Computed values

| formula | symmetry | case | functional | remark | result |
|---|---|---|---|---|---|
| Y2OsPt3Si4 | P-4m2 | -2.4% biaxial strain in the (001) plane | r²SCAN-L | - | near-Fermi-level density of states (DOS, window half-width ≈ 0.2 eV) 0.341 states/eV per atom |
| Hf2VIn | P4/mmm | - | DFT-HSE06 | - | near-Fermi-level density of states (DOS, window half-width ≈ 0.2 eV) 0.568 states/eV per atom; mean Fermi speed 5.249 10⁵ m/s |
| RuAl3 | P6_3/mmc | -2% biaxial strain in the (11-20) plane | r²SCAN+rVV10 | - | near-Fermi-level density of states (DOS, window half-width ≈ 0.2 eV) 0.259 states/eV per atom |
| HfZrTi2V2Ru2 | P-4m2 | - | DFT-PBEsol | not the ground state | near-Fermi-level density of states (DOS, window half-width ≈ 0.2 eV) 1.202 states/eV per atom; spin polarisation near the Fermi level -33.27 %; modulus of rigidity (Hill average) 64.31 GPa; VRH Young's modulus 168.8 GPa; C11 233.2 GPa; C12 118.0 GPa |